Within HSE06, B_C (next to 3 Hf and 3 Zr) in rhombohedral Hf₂Zr₃C₂N₃ (R3m) (1 of 8 replaced) (remark: doubtful) is found to have an energy of substitution of 1.25 eV.
Neutral Sc_Mg in tetragonal MgSc₂Ru₄Al (P4/mmm) (32-atom supercell) was studied in HSE06, where its DOS within ~0.4 eV of E_F equals 0.638 states/eV per atom.
Within r2SCAN, Sb substituting for Ir in Nb3Ir (Pm-3n) (25% Sb) is found to have a DOS within ~0.4 eV of E_F of 0.894 states/eV per atom.
monoclinic Ba₄Sn₃TeS₁₂ (Pm) was studied in HSEsol, where its median optical excitation energy equals 5.626 eV.
P_C (site 4 of 4) in monoclinic GeSi₃C₃Sn (C2) (1 of 12 replaced) was studied in r2SCAN, where its energy of substitution equals -0.53 eV.
Within r2SCAN, Cu_Si (site 2 of 3) in cubic Fe₁₁Si₅ (Pm3̄m) (1 of 10 replaced) (remark: doubtful: the cells may be in different spin or electronic states, so their differences needn't come from the stated change) is found to have a spin polarisation near the Fermi level of -36.98 % and a net magnetic moment of the simulation cell (spin only) of 44.44 μB.
the (100) orthorhombic HfMoN₂ surface (Pnma) (8.1 Å thick film) was studied in HSE12s (remark: doubtful: it includes the strain energy of another functional's geometry), where its E_surf equals 3.46 J m⁻².
monoclinic Sn₂GeTeSe₃ (Cm) was studied in HISS+SOC (remark: doubtful: it relaxed to a cell whose proportions differ from the given one's by over 8%), where its E_mix (ref. Sn₂GeTe₄ and Sn₂GeSe₄, both C2/m) equals -0.668 meV per atom.
Within MEAM (force field), the (110) tetragonal Fe₂Al surface (I4₁/amd) (7.6 Å thick film) is found to have an E_surf of 1.99 J m⁻².
tetragonal Al₇PSb₆ (I4̄m2) was studied in HSE06, where its calculated largest gap near E_F equals 1.427 eV and its calculated occupied-unoccupied gap equals 1.427 eV.
Within r2SCAN+D3(BJ), a neutral Sr vacancy in Sr2Au4ZnSi3 (P-4m2) (30-atom cell) is found to have a DOS within ~0.4 eV of E_F of 0.368 states/eV per atom.
Within HSEsol, neutral V_O in tetragonal Sr₃AlO₄H (I4/mcm) (36-atom supercell) is found to have a calculated largest gap near E_F of 3.025 eV and a calculated occupied-unoccupied gap of 3.025 eV.
Within MS1, rhombohedral La₈As₅S₃ (R3̄m) is found to have a V/N of 28.0 Å³/atom.
Neutral V_As (3-fold site) in trigonal AlB₃P₂As₂ (P3m1) (32-atom supercell) was studied in r2SCAN+D4, where its DOS within ~0.4 eV of E_F equals 0.064 states/eV per atom.
Li substituting for Ni in NiCu2Al2 (R-3m) (1 in 7) was studied in r2SCAN+rVV10 (remark: doubtful: it includes the strain energy of another functional's geometry), where its energy of substitution equals -0.24 eV.
Within r2SCAN, tetragonal WPt₈ (I4/mmm) is found to have a DOS within ~0.4 eV of E_F of 0.795 states/eV per atom.